Simulation summary

CaNiIn [#12]
functional: r²SCAN
C11: 78.3 GPa
C12: 54.0 GPa
C13: 29.0 GPa
C22: 87.7 GPa
C23: 32.2 GPa
C33: 78.3 GPa

Ca2MnPt4Ge3 [#115]
functional: r²SCAN
absolute value of the nuclear quadrupole coupling constant of manganese: 12.1 MHz
highest nuclear quadrupole resonance frequency of manganese: 3.64 MHz